{"formula": "Mo3B2", "sg": "P4/mbm", "case": "Li substituting for Mo (12-fold site), 1 in 18", "xc": "PET-MAD-S 1.6 (machine-learned potential)", "energy of substitution [eV]": -0.07}
{"formula": "CoNi₂Sn₄ (110) surface", "sg": "C2/m", "case": "film thickness 11.3 Å", "xc": "WC", "DOS near E_F (about ±0.2 eV) [states/eV per atom]": 0.682}
{"formula": "Ge₈S₃SeTe₄", "sg": "P1", "case": "neutral fluorine interstitial, 32-atom supercell", "xc": "HSE06", "theoretical widest band gap in the vicinity of the Fermi level [eV]": 0.798, "theoretical highest occupied to lowest unoccupied eigenvalue gap [eV]": 0.000}
{"formula": "Cu₃AgCd₂Ge₂Se₄Te₄", "sg": "P1", "xc": "HSE06", "mean nearest-neighbour (NN) distance of copper for a coordination number of 4 [angstrom]": 2.526}
{"formula": "HFeO₂", "sg": "P1", "case": "neutral oxygen vacancy defect (site 3 of 4), 32-atom supercell", "xc": "r²SCAN+rVV10", "net spin magnetic moment per cell [μB]": 0.000, "largest single-site spin moment (m_max) [μB]": 3.951}
{"formula": "NbAgGa2", "sg": "P4/mmm", "case": "Zn substituting for Ga, 1 in 16", "xc": "HSE06", "energy of substitution [eV]": 0.16}
{"formula": "Y₂VAsO₈", "sg": "I4̄m2", "xc": "MS2", "electron effective mass [m0]": 2.28}
{"formula": "HfTiNb₄Ga₆", "sg": "C2/m", "xc": "r2SCAN", "mean nearest-neighbour (NN) distance of titanium for a coordination number of 12 [angstrom]": 2.851, "mean nearest-neighbour (NN) distance of hafnium for a coordination number of 12 [angstrom]": 2.871}
{"formula": "BaRuP", "sg": "P4/nmm", "xc": "r2SCAN", "V/N [A^3/atom]": 27.4}
{"formula": "Ni₅SiSe₂", "sg": "I4/mmm", "case": "nanosheet, 2-layer-thick film", "xc": "HSE06+D3(BJ)", "theoretical band gap [eV]": 0.00}
{"formula": "AuCu₂Zn (100) surface", "sg": "I4̄m2", "case": "film thickness 5.6 Å", "xc": "HSE06", "DOS near E_F (about ±0.2 eV) [states/eV per atom]": 0.241}
{"formula": "TiBi₄", "sg": "C2/c", "xc": "PBEsol", "length of lattice vector a [angstrom]": 9.217, "b lattice parameter [angstrom]": 13.41, "lattice constant c [angstrom]": 5.779}
{"formula": "Ti₂MoAl (110) surface", "sg": "P4/mmm", "case": "film thickness 11.4 Å", "xc": "PBEsol", "DOS near E_F (about ±0.2 eV) [states/eV per atom]": 0.988}
{"formula": "caesium hexachlororuthenate(IV)", "sg": "Fm3̄m", "case": "(110) facet, film thickness 3.6 Å", "xc": "HSE06", "electron affinity χ [eV]": 4.90}
{"formula": "BiAsS₃ (001) surface", "sg": "Pnma", "case": "film thickness 13.0 Å", "xc": "HSE06", "ionization energy [eV]": 5.91}
{"formula": "LaCu4Ga6", "sg": "P-6m2", "case": "Pb substituting for Ga (12-fold site), 1 in 18", "xc": "HSE06", "DOS near E_F (about ±0.4 eV) [states/eV per atom]": 0.285}